crystal & space group & method & result & measured \\
\hline
niobium rhenium nitride NbRe2N2 & P63/mmc, hexagonal & r2SCAN meta-GGA & crystallographic density Dx 14.65 g/cm³; E_hull (compound itself excluded from the hull) 68 meV/atom; cohesive energy Ec 6.77 eV per atom; density of states at the Fermi energy 0.22 per eV per atom & - \\
hafnium tantalum carbide Hf2Ta2C3 & C2/m, monoclinic & DFT (PBEsol) & crystallographic density Dx 13.73 g/cm³; E_hull (compound itself excluded from the hull) 14 meV/atom; density of states at the Fermi energy 0.29 per eV per atom & - \\
La & P4132 & r2SCAN+rVV10 & crystallographic density Dx 6.35 g/cm³; E_hull (compound itself excluded from the hull) 76 meV/atom; cohesive energy Ec 4.15 eV per atom; density of states at the Fermi energy 1.10 per eV per atom & La (P63/mmc): density 6146 kg/m³, or 6.146 g/cm³ (293 K), cohesive energy 423 kJ/mol (enthalpy of atomisation) \\
Be2TeSe & Pmc21, orthorhombic & r2SCAN+rVV10 & crystallographic density Dx 4.74 g/cm³; E_hull (compound itself excluded from the hull) 38 meV/atom; cohesive energy Ec 3.91 eV per atom & - \\
Cs2ZnInBi2 intermetallic & P3m1, trigonal & r2SCAN+rVV10 & crystallographic density Dx 5.90 g/cm³; E_hull (compound itself excluded from the hull) 79 meV/atom; cohesive energy Ec 2.18 eV per atom; density of states at the Fermi energy 0.27 per eV per atom & - \\
cadmium nickel fluoride CdNiF6 & R-3, rhombohedral & r2SCAN+rVV10 & crystallographic density Dx 4.99 g/cm³; E_hull (compound itself excluded from the hull) -101 meV/atom; cohesive energy Ec 3.46 eV per atom & - \\
UZnAsN & R-3m, rhombohedral & r2SCAN meta-GGA & crystallographic density Dx 9.23 g/cm³; E_hull (compound itself excluded from the hull) -6 meV/atom; cohesive energy Ec 4.70 eV per atom & - \\
mercury iridium bromide Hg3IrBr9 & P-3, trigonal & r2SCAN+rVV10 & crystallographic density Dx 6.61 g/cm³; E_hull (compound itself excluded from the hull) 16 meV/atom; cohesive energy Ec 2.26 eV per atom & - \\